{"compound": "an extra Co atom in amorphous Al3O3N", "system": "charge +2, Fermi level at mid-gap, mean over cells' lowest sites", "method": "PBEsol on r2SCAN geometries", "remark": "not checked against measurements; a learned potential made the glass; the glass settled further in some cells", "incorporation energy with respect to bulk Co [eV]": 2.79, "solution energy referenced to the isolated Co atom [eV]": -3.03}
{"compound": "TiSi", "space_group": "Pnma", "system": "W on Si's site, rich limits set by the pure elements or spontaneous vacancies, ignoring other compounds", "method": "optB86b-vdW on r2SCAN geometries", "remark": "not checked against measurements", "dissolution energy of W from bulk W (Ti-rich) [eV]": 1.64, "dissolution energy of W from bulk W (Si-rich) [eV]": 3.18}
{"compound": "ZrC (zirconium(IV) carbide)", "space_group": "No. 225", "system": "Cr_Zr center", "method": "PBEsol on r2SCAN geometries", "remark": "not checked against measurements", "heat of solution of chromium (references: bulk Cr and bulk Zr) [eV]": 3.61}
{"compound": "an extra Rh atom in amorphous LaAlO3", "system": "charge +2, Fermi level at mid-gap, mean over cells' lowest sites", "method": "r²SCAN", "remark": "not checked against measurements; a learned potential made the glass", "incorporation energy with respect to bulk Rh [eV]": 2.40, "solution energy referenced to the isolated Rh atom [eV]": -3.01}
{"compound": "TaB₂ (tantalum diboride)", "space_group": "No. 191", "system": "Ag_Ta center", "method": "PBEsol on r2SCAN geometries", "remark": "not checked against measurements", "heat of solution of silver (references: bulk Ag and bulk Ta) [eV]": 4.09}
{"compound": "NbAl₃ (niobium trialuminide)", "space_group": "No. 139", "system": "S at a vacancy trap on the Nb sublattice, S next to 8 Al, including the vacancy's formation, S taken from S2 gas, removed Nb referred to the pure element", "method": "RPBE on rescaled r2SCAN geometries", "remark": "not checked against measurements", "solution energy E_sol excluding zero-point energy [eV]": 1.67, "E_sol incl. r2SCAN ZPE [eV]": 1.70}
{"compound": "additional cobalt atom in the amorphous Ge₂As₃Se₅ matrix", "system": "charge +3, Fermi level at mid-gap, mean over cells' lowest sites", "method": "r²SCAN", "remark": "not checked against measurements; a learned potential made the glass; the guest binds to a flaw of the glass in some cells; charge or spin leaves the guest in some cells", "incorporation energy with respect to bulk Co [eV]": 2.01, "solution energy referenced to the isolated Co atom [eV]": -2.61}
{"compound": "an extra Ir atom in organosilicate glass (SiCOH) with one methyl group to each Si", "system": "charge 0, mean over cells' lowest sites", "method": "DD-PBE0 on r2SCAN geometries", "remark": "not checked against measurements; the glass is a bond-switching model", "solution energy referenced to the isolated Ir atom [eV]": -1.99}
{"compound": "amorphous hydrogenated silicon-rich nitride (SiN:H) with 13 atomic percent hydrogen (simulation cell Si₅₂N₅₆H₁₆)", "system": "one N2 molecule, at one cell's lowest site, centred 2.24 Å from the nearest atom of the undisturbed glass, closest contact N to H 2.14 Å", "method": "PBE0-D3(BJ) on r2SCAN+rVV10 geometries", "remark": "not checked against measurements; the glass is a bond-switching model; for the intact gas, which may also react with the glass", "E_sol (vs. free gas, < 0 if bound) [eV]": 0.06}
{"compound": "MoSi₂ (moly disilicide)", "space_group": "No. 139", "system": "Sc_Mo center, rich limits set by the pure elements or spontaneous vacancies, ignoring other compounds", "method": "RPBE on r2SCAN geometries", "remark": "not checked against measurements; may not be converged with the cell's size", "dissolution energy of Sc from bulk Sc (Mo-rich) [eV]": 1.66, "dissolution energy of Sc from bulk Sc (Si-rich) [eV]": 0.28}
{"compound": "single interstitial Ni atom in a-SiBCN:H with 8% H", "system": "charge +1, Fermi level at mid-gap, mean over cells' lowest sites", "method": "r²SCAN", "remark": "not checked against measurements; the glass is a bond-switching model; the guest binds to a flaw of the glass in some cells; charge or spin leaves the guest in some cells; the glass settled further in some cells", "incorporation energy with respect to bulk Ni [eV]": 0.67, "solution energy referenced to the isolated Ni atom [eV]": -3.92}
{"compound": "Ta2N", "space_group": "P-31m", "system": "Zn on N's site, the lowest of the inequivalent sites, rich limits set by the pure elements or spontaneous vacancies, ignoring other compounds", "method": "PBEsol on r2SCAN geometries", "remark": "not checked against measurements", "dissolution energy of Zn from bulk Zn (Ta-rich) [eV]": 3.78, "dissolution energy of Zn from bulk Zn (N-rich) [eV]": 6.95}
{"compound": "additional rhodium atom in the amorphous AlN matrix", "system": "charge -1, Fermi level at mid-gap, mean over cells' lowest sites", "method": "r²SCAN", "remark": "not checked against measurements; a learned potential made the glass", "incorporation energy with respect to bulk Rh [eV]": 1.56, "solution energy referenced to the isolated Rh atom [eV]": -3.84}
{"compound": "Ti2N", "space_group": "P42/mnm", "system": "V on Ti's site, rich limits set by the pure elements or spontaneous vacancies, ignoring other compounds", "method": "RPBE on r2SCAN geometries", "remark": "not checked against measurements", "dissolution energy of V from bulk V (Ti-rich) [eV]": 0.62, "dissolution energy of V from bulk V (N-rich) [eV]": -1.16}
{"compound": "an extra Rh atom in hydrogenated amorphous silicon, with 10% H", "system": "charge +1, Fermi level at mid-gap, mean over cells' lowest sites", "method": "r2SCAN+rVV10 on r2SCAN geometries", "remark": "not checked against measurements; a learned potential made the glass; the glass settled further in some cells", "incorporation energy with respect to bulk Rh [eV]": -1.38, "solution energy referenced to the isolated Rh atom [eV]": -7.17}
{"compound": "Hf", "space_group": "P63/mmc", "system": "Zr on Hf's site", "method": "PBEsol on r2SCAN geometries", "remark": "not checked against measurements", "heat of solution of Zr from bulk zirconium [eV]": 0.00}
{"compound": "TaSi2", "space_group": "P6222", "system": "S trapped at a vacancy of Si, S next to 5 Ta and 7 Si, including the vacancy's formation, S taken from H2S with release of H2, removed Si referred to the pure element", "method": "RPBE on rescaled r2SCAN geometries", "remark": "not checked against measurements", "solution energy E_sol excluding zero-point energy [eV]": 1.46, "E_sol incl. r2SCAN ZPE [eV]": 1.38}
{"compound": "NbB2", "space_group": "P6/mmm", "system": "V on Nb's site", "method": "PBEsol on r2SCAN geometries", "remark": "not checked against measurements", "heat of solution of vanadium (references: bulk V and bulk Nb) [eV]": 0.26}
{"compound": "additional lithium atom in the amorphous GeSe matrix", "system": "charge +1, Fermi level at mid-gap, mean over cells' lowest sites", "method": "PBEsol on r2SCAN geometries", "remark": "not checked against measurements; a learned potential made the glass", "incorporation energy with respect to bulk Li [eV]": -1.72, "solution energy referenced to the isolated Li atom [eV]": -3.40}
{"compound": "additional indium atom in the amorphous Ru₅₀Zr₅₀ matrix", "system": "relaxed from the largest voids, mean over sites", "method": "RPBE on r2SCAN geometries", "remark": "not checked against measurements; a learned potential made the glass", "incorporation energy with respect to bulk In [eV]": 0.16}
{"compound": "Ni₃Si (trinickel silicide)", "space_group": "No. 221", "system": "La_Si center", "method": "RPBE on r2SCAN geometries", "remark": "not checked against measurements", "heat of solution of lanthanum (references: bulk La and bulk Si) [eV]": 2.99}
{"compound": "Nb₂O₅ (amorphous)", "system": "one triplet O2 molecule, at one cell's lowest site, centred 2.36 Å from the nearest atom of the undisturbed glass, closest contact O to O 2.69 Å", "method": "r2SCAN+rVV10", "remark": "not checked against measurements; a learned potential made the glass; the search can miss sites where the gas takes an electron or reacts", "E_sol (vs. free gas, < 0 if bound) [eV]": -0.16, "zero-point energy (ZPE) contribution to the energy of solution [eV]": 0.04}
{"compound": "NbC", "space_group": "Fm-3m", "system": "Pt on Nb's site, rich limits set by the pure elements or spontaneous vacancies, ignoring other compounds", "method": "optB86b-vdW on r2SCAN geometries", "remark": "not checked against measurements", "dissolution energy of Pt from bulk Pt (Nb-rich) [eV]": 3.82, "dissolution energy of Pt from bulk Pt (C-rich) [eV]": 3.69}
{"compound": "RuAl (ruthenium monoaluminide)", "space_group": "No. 221", "system": "Br at a vacancy trap on the Al sublattice, Br next to 8 Ru and 6 Al, including the vacancy's formation, Br taken from Br2 gas, removed Al referred to the pure element", "method": "PBEsol on rescaled r2SCAN geometries", "remark": "not checked against measurements", "solution energy E_sol excluding zero-point energy [eV]": 3.65, "E_sol incl. r2SCAN ZPE [eV]": 3.67}
{"compound": "Al₃Sc (scandium trialuminide)", "space_group": "No. 221", "system": "Re_Sc center, rich limits set by the pure elements or spontaneous vacancies, ignoring other compounds", "method": "r²SCAN", "remark": "not checked against measurements", "dissolution energy of Re from bulk Re (Al-rich) [eV]": 0.59, "dissolution energy of Re from bulk Re (Sc-rich) [eV]": 2.56}
{"compound": "RuSi (ruthenium monosilicide)", "space_group": "No. 221", "system": "Cd_Si center, rich limits set by the pure elements or spontaneous vacancies, ignoring other compounds", "method": "PBEsol on r2SCAN geometries", "remark": "not checked against measurements; may not be converged with the cell's size", "dissolution energy of Cd from bulk Cd (Ru-rich) [eV]": 1.30, "dissolution energy of Cd from bulk Cd (Si-rich) [eV]": 2.22}
{"compound": "additional yttrium atom in the amorphous Ru₃₇Ta₃₇N₂₆ matrix", "system": "relaxed from the largest voids, mean over sites", "method": "PBEsol on r2SCAN geometries", "remark": "not checked against measurements; a learned potential made the glass", "incorporation energy with respect to bulk Y [eV]": -0.78}
{"compound": "Ta₄N₃", "space_group": "No. 139", "system": "Siᵢ center, vacancy-ordered rock-salt structure", "method": "r²SCAN", "remark": "not checked against measurements; the ideal crystal is unstable in this method", "heat of solution of Si from bulk silicon [eV]": 3.91}
{"compound": "Ti₅Si₃ (pentatitanium trisilicide)", "space_group": "No. 193", "system": "Be_Si center", "method": "optB86b-vdW on r2SCAN geometries", "remark": "not checked against measurements", "heat of solution of beryllium (references: bulk Be and bulk Si) [eV]": 1.97}
{"compound": "one Ag atom dissolved in the fluorosilicate dielectric (SiOF) with 7% F", "system": "charge +1, Fermi level at mid-gap, mean over cells' lowest sites", "method": "DD-PBE0 on r2SCAN geometries", "remark": "not checked against measurements; the glass is a bond-switching model", "solution energy referenced to the isolated Ag atom [eV]": -1.61}
{"compound": "an extra Ge atom in amorphous ZrO2", "system": "charge +2, Fermi level at mid-gap, mean over cells' lowest sites", "method": "r²SCAN", "remark": "not checked against measurements; a learned potential made the glass", "incorporation energy with respect to bulk Ge [eV]": 0.22, "solution energy referenced to the isolated Ge atom [eV]": -3.66}
{"compound": "Ni3Al", "space_group": "Pm-3m", "system": "Br trapped at a vacancy of Ni, Br next to 8 Ni and 4 Al, including the vacancy's formation, Br taken from Br2 gas, removed Ni referred to the pure element", "method": "r²SCAN", "remark": "not checked against measurements; run without spin, though r2SCAN would give the crystal moments", "solution energy E_sol excluding zero-point energy [eV]": 2.87, "solution energy E_sol including zero-point energy [eV]": 2.88}